| formula | space group | case | method | calculated band gap [eV] | measured |
|---|---|---|---|---|---|
| Cs3P | Fm-3m | at 2 GPa | PBE+D3 | 1.07 | - |
| fluorite cadmium fluoride | - | (111)-plane biaxial strain: +2% | AM05 | 2.81 | unstrained CdF2 (Fm-3m): band gap 8.0 eV (approximate value) |